Computed values

Formula & Symmetry & Method & Atomic volume [Å^3/atom] \\
\hline
Cr3Ru7 & C2/m & GGA-PBEsol & 12.9 \\
Ni2Pd5Si2Ge2 & P3m1 & MACE-MPA-0 (machine-learned potential) & 15.1 \\
GaSc4N5 & I4/m & GGA-PBEsol & 10.9 \\
CsBaHgBi & F-43m & HSE & 42.0 \\